DFT results

| Compound | Space group | Functional | Remark | Net moment [μB/atom] |
|---|---|---|---|---|
| tetragonal LaPd₅Al₂ | #139 | DFT-r2SCAN | - | 0.0 |
| NiAs-type PtBi | - | r2SCAN+rVV10 | - | 0.0 |
| NaInSnTe4 | I-4 | r2SCAN+rVV10 | - | 0.0 |
| BaCu2Sb2 | I4/mmm | DFT-r2SCAN | - | 0.0 |
| cubic Ca₃SbI₃ | #221 | r2SCAN+rVV10 | - | 0.0 |
| orthorhombic Te₂SeO₇ | #62 | r2SCAN+D4 | - | 0.0 |
| RbEuS2 | R-3m | DFT-r2SCAN | the magnetic order is undecided | 1.5 |
| AuAlSe2 | P-4m2 | r2SCAN+rVV10 | - | 0.0 |
| tetragonal CoPdBeAl | #99 | DFT-r2SCAN | - | 0.0 |
| tetragonal KNa₂MgP | #129 | r2SCAN+rVV10 | - | 0.0 |
| tetragonal Rh₂PdH₂ | #139 | DFT-r2SCAN | - | 0.4 |
| orthorhombic Ra₂Pd₂Ag | #71 | DFT-PBE | - | 0.0 |
| cubic Th₂HgTe | #225 | r2SCAN+rVV10 | - | 0.0 |
| cubic Sr₃AsCl₃ | #221 | DFT-HSE06 | - | 0.0 |
| rhombohedral PrCdCo₂O₆ | #155 | DFT-r2SCAN | 4f moments left out; the magnetic order is undecided | 0.4 |
| monoclinic Ca(N₃)₂ | #12 | DFT-r2SCAN | - | 0.0 |
| hexagonal Na₅CaGeSb | #187 | DFT-r2SCAN | - | 0.0 |
| hexagonal Mg₂Pd | #189 | DFT-r2SCAN | - | 0.0 |
| monoclinic Li₃MoO₄(OH) | #9 | r2SCAN+rVV10 | - | 0.0 |
| PdBi2 | Fm-3m | DFT-r2SCAN | - | 0.0 |
| monoclinic LiTi₂S₄ | #12 | DFT-r2SCAN | - | 0.0 |
| As4Te5I2 | R-3m | r2SCAN+D4 | - | 0.0 |
| trigonal HfZnAs₂ | #156 | DFT-HSE06 | - | 0.0 |
| rhombohedral Sr₂SnI₆ | #166 | r2SCAN+rVV10 | - | 0.0 |